K2Bi2Co2O7 (C2/m) was studied in r2SCAN, where its magnetic moment per atom equals 0.00 μB per atom.

Within PBEsol, FeGe2 (Fmmm, orthorhombic) (at 5 GPa) is found to have a magnetic moment per atom of 0.00 μB per atom.

Mn3NPd (P-4m2, tetragonal) was studied in PBE, where its magnetic moment per atom equals 0.00 μB per atom.

CoNbSi2 (Pmmm, orthorhombic) (on the lattice of CoVSi2) was studied in PBE, where its magnetic moment per atom equals 0.00 μB per atom.

Within PBE, AsMnPd2 (Fm-3m, cubic) is found to have a magnetic moment per atom of 1.07 μB per atom.

CuFeZn4 (P6/mmm, hexagonal) was studied in PW91, where its magnetic moment per atom equals 0.38 μB per atom.

FeMnPt6 (Fm-3m, cubic) was studied in PBEsol (remark: not the ground state), where its magnetic moment per atom equals 1.07 μB per atom.

Co2GePd (Fm-3m, cubic) (on the lattice of Co2NiGe) was studied in PBE, where its magnetic moment per atom equals 0.56 μB per atom.

Within LDA, CrCuSeTe (P3m1, trigonal) (+1.6% uniaxial strain along [0001]) is found to have a magnetic moment per atom of 0.76 μB per atom.

Within PBEsol, B2Fe3Ni (Fmm2, orthorhombic) is found to have a magnetic moment per atom of 0.97 μB per atom.

Mn5FeGe2 (Amm2) was studied in LDA (VWN), where its magnetic moment per atom equals 1.75 μB per atom.

CrIr3 (Pm-3m) was studied in PBEsol, where its magnetic moment per atom equals 0.28 μB per atom.

C14 Laves phase Fe2Nb was studied in WC, where its magnetic moment per atom equals 0.67 μB per atom.

Within PBE, CrMoN3Zr (P3m1, trigonal) (remark: not the ground state) is found to have a magnetic moment per atom of 0.00 μB per atom.

ordered Ba0.5Sr0.5RuO3 (Imm2, orthorhombic) was studied in SCAN, where its magnetic moment per atom equals 0.40 μB per atom.

CoMoRuW (Pmmm, orthorhombic) (on the lattice of NbMoRuCo) was studied in PBE, where its magnetic moment per atom equals 0.00 μB per atom.